Computed values

r²SCAN+SOC predicts that a Ge-on-In substitution in InBi in P$\bar{6}$m2 (1 of 18 replaced) (remark: doubtful: the cells may differ in a second way, such as a distortion that only some of them made, so their differences needn't come from the stated change) has a DOS near E$_F$ (about ±0.4 eV) of 0.497 states/eV per atom.
DFT-HSE06 gives a neutral Ni-on-Au antisite defect in Au$_2$Ni$_3$Sn$_2$ in R$\bar{3}$m (supercell of 28 atoms) a DOS near E$_F$ (about ±0.4 eV) of 0.376 states/eV per atom.
DFT-PBEsol gives LiPtPd$_2$ in Cmmm a DOS near E$_F$ (about ±0.4 eV) of 0.735 states/eV per atom, a G$_{Hill}$ of 65.41 GPa, a polycrystalline Young's modulus (Hill) of 173.5 GPa, a VRH Poisson's ratio of 0.327, a speed of sound (longitudinal, polycrystalline) of 4.528 km/s and a polycrystalline transverse sound velocity of 2.298 km/s.
AM05 gives a neutral Sb interstitial in Zr5Sb3 in P63/mcm (48-atom cell) a DOS near E$_F$ (about ±0.4 eV) of 0.762 states/eV per atom.
DFT-PBEsol predicts that a Fe-on-Pt substitution in Ru$_5$Pt$_4$ in I4/mmm (1 of 12 replaced) has a DOS near E$_F$ (about ±0.4 eV) of 0.947 states/eV per atom, a spin polarization P close to the Fermi level of 0.32 %, a total spin magnetic moment of the cell of 1.535 Bohr magnetons and a highest spin moment of any atom of 2.211 Bohr magnetons.
DFT-PBEsol predicts that a neutral Pt vacancy (next to 6 Ag and 6 Pt) in Pt3Ag2 in R-3m (35-atom cell) has a DOS near E$_F$ (about ±0.4 eV) of 0.846 states/eV per atom.
DFT-HSE06 gives a Cu-on-Ge substitution (site 1 of 2) in IrPd$_3$Ge$_2$Si$_2$ in Pm (1 of 8 replaced) a DOS near E$_F$ (about ±0.4 eV) of 0.202 states/eV per atom.
DFT-HSE06 predicts that Sc$_2$Si$_3$ in Fdd2 has a DOS near E$_F$ (about ±0.4 eV) of 0.286 states/eV per atom.
DFT-HSE06 predicts that a neutral Si monovacancy in A15 W$_3$Si in Pm$\bar{3}$n (supercell of 32 atoms) has a DOS near E$_F$ (about ±0.4 eV) of 0.344 states/eV per atom.
DFT-r2SCAN predicts that Au substituting for Cu (site 1 of 2) in Co7Ag5Cu2 in P3m1 (16.7% Au) has a DOS near E$_F$ (about ±0.4 eV) of 0.598 states/eV per atom, a spin polarization P close to the Fermi level of -56.19 %, a total spin magnetic moment of the cell of 38.27 Bohr magnetons and a highest spin moment of any atom of 1.983 Bohr magnetons.
DFT-HSE06 predicts that a neutral Ta-on-Cr antisite defect in Ta$_4$MoCr in P4/mmm (supercell of 24 atoms) has a DOS near E$_F$ (about ±0.4 eV) of 0.841 states/eV per atom.
optB86b-vdW gives a Sn-on-Ga substitution in CaPtPdGa$_2$ in I$\bar{4}$m2 (1 of 10 replaced) a DOS near E$_F$ (about ±0.4 eV) of 0.501 states/eV per atom.
MS-PBEl predicts that ordered Hf$_{0.6}$Ti$_{0.4}$N in I4/mmm has a DOS near E$_F$ (about ±0.4 eV) of 0.384 states/eV per atom.
vdW-DF-cx gives a neutral In monovacancy (10-fold site) in Au$_2$AgIn$_2$ in Pmmn (supercell of 30 atoms) a DOS near E$_F$ (about ±0.4 eV) of 0.335 states/eV per atom.
OFR2 predicts that a Mg-on-Ca substitution in Ca$_2$PtAl$_3$ in R$\bar{3}$m (dopant: Mg, 12.5%) has a DOS near E$_F$ (about ±0.4 eV) of 0.433 states/eV per atom.
DFT-r2SCAN predicts that Pd$_7$Sn in Fm$\bar{3}$m has a DOS near E$_F$ (about ±0.4 eV) of 1.079 states/eV per atom.
vdW-DF-cx gives a neutral Cu monovacancy (site 3 of 3) in RuCu$_3$Al$_8$ in C222 (supercell of 36 atoms) a DOS near E$_F$ (about ±0.4 eV) of 0.420 states/eV per atom.
DFT-PBEsol predicts that Ca$_4$Ir$_4$SO$_{13}$ in P1 (near configuration) has a DOS near E$_F$ (about ±0.4 eV) of 0.644 states/eV per atom and a defect–defect interaction energy (negative if attractive) of -0.345 eV.
LAK predicts that a neutral Ca-on-Pb antisite defect in CaPb$_3$ in Pm$\bar{3}$m (supercell of 32 atoms) (remark: doubtful) has a DOS near E$_F$ (about ±0.4 eV) of 0.528 states/eV per atom.
DFT-PBEsol gives RuB in P$\bar{6}$m2 a DOS near E$_F$ (about ±0.4 eV) of 0.301 states/eV per atom.
DFT-PBEsol gives CaCu6O8 in Fm-3m a DOS near E$_F$ (about ±0.4 eV) of 0.483 states/eV per atom.
DFT-HSE06 gives a neutral Ru-on-Zr antisite defect (site 3 of 3) in Zr$_5$Ru$_6$Al in Immm (supercell of 24 atoms) a DOS near E$_F$ (about ±0.4 eV) of 0.248 states/eV per atom.
DFT (LDA) predicts that a neutral Ti monovacancy (site 1 of 2) in Ti$_4$GaAlN$_2$ in P$\bar{6}$m2 (supercell of 32 atoms) has a DOS near E$_F$ (about ±0.4 eV) of 0.440 states/eV per atom.
DFT-HSE06 gives an Ag-on-Mg substitution (next to 3 Mg, 1 Pd and 3 Rh) in Mg$_6$Rh$_2$Pd in P$\bar{3}$m1 (1 of 24 replaced) a DOS near E$_F$ (about ±0.4 eV) of 0.229 states/eV per atom.